| crystal | space group | case | method | surface formation energy [J/m²] |
|---|---|---|---|---|
| Zr₃N (zirconium nitride) | P6₃22, hexagonal | (11-20) slab | DFT (LDA) | 2.26 |
| ScTi₂Mo₂Tc₂ intermetallic | R-3m, rhombohedral | (11-20) slab | DFT-r2SCAN | 2.35 |